First-principles data

A surface W atom (bonded to 10 W, and to O and C of the adsorbate; 0.1 Å above the adsorbate-free surface's top heavy atom; one of 2 alike) beside intact adsorbed RuCpEt(CO)2 on bare W(110) (coverage 0.88 per nm²) was studied in PBEsol ΔSCF on r²SCAN+rVV10 geometries (remark: its lab check passed, but had no case like this), where its W 4f7/2 binding energy (referenced to the Fermi level, calibrated to one measured line) equals 31.32 eV and its W 4f7/2 chemical shift referenced to the substrate's own W 4f7/2 line equals -0.07 eV.